Calculated properties

Within rev-vdW-DF2, NH2 adsorbed on the Ru(10-15) surface precovered with 5.9 × 10^14 C2H5/cm² (surface cell area 1.35 nm²) (remark: this method missed its lab check on clean surfaces; the layer has a lower arrangement that the search missed; the search may have missed a lower arrangement of the layer) is found to have a formation energy (against NH3(g) and H2(g)) of -0.67 eV and a change in adsorption energy from the clean surface (positive if weaker) of 0.61 eV.